First-principles data

According to DFT (r2SCAN), As1 Ga1 La2 O2 Si1 Zn1 [R3m, no. 160] has a density of 5.82 g/cm³, an energy above competing phases of 103 meV/atom and a cohesive energy of 5.06 eV/atom.

At the r2SCAN+U level, CoMn2O3 [Cmc21] shows a calculated least direct gap of 1.03 eV.

At the DFT (r2SCAN) level, a (0001) slab of ordered Ge0.5Si0.5B19As19 [P3, no. 143] (remark: may be polar) shows a surface energy of 2.1 J/m².

According to DFT (r2SCAN), C1 F1 Y1 [C2/m, no. 12] has a bulk modulus of 78 GPa.

At the r2SCAN+rVV10 level, In2 S3 Te1 Zn1 [P2/m, no. 10] shows a volume of 25 Å³ per atom.

At the Boltzmann equation in r2SCAN level, Ba1 Mg1 Rb1 Sb1 Sr3 Te4 [P4/nmm, no. 129] (temperature: 300) shows a mean lattice thermal conductivity at 300 K by the Boltzmann equation in r2SCAN of 3.03 W/(m K), a lattice thermal conductivity in r2SCAN at 300 K in the worst direction of 1.07 W/(m K), a ratio of the lattice thermal conductivity in r2SCAN at 300 K in the best direction to that in the worst of 3.8, a mean width of the phonons, as a share of their frequency, in r2SCAN at 300 K of 1.6 % and a share of the lattice thermal conductivity that is tunnelling between modes at 300 K by the Boltzmann equation in r2SCAN of 6.37 %.

According to r2SCAN+rVV10, Cs4ZnSb2 (cesium zinc antimonide) [R-3m, no. 166] has a magnetic moment of 0.0 μB per atom.

At the phonons alone in r2SCAN, at 300 K level, HoNiC2 (holmium nickel carbide) [Amm2, no. 38] shows a mean free path of electrons at 300 K in r2SCAN of 4.2 nm.

At the r2SCAN+rVV10 level, O8 Sr1 Te3 [P4_2/m, no. 84] shows a calculated least direct gap of 3.09 eV.

According to hybrid DFT (HSE06), RbTlCu2Ge2S6 [P4cc] has a magnetic moment of 0.0 μB per atom.

At the r2SCAN+U level, the (211) surface of NiNb2O6 [Pbcn] shows a surface energy of 1.1 J/m².

At the r2SCAN+U level, NiPtO3 [R3c] shows a density of 9.61 g/cm³ and an energy above competing phases of 21 meV/atom.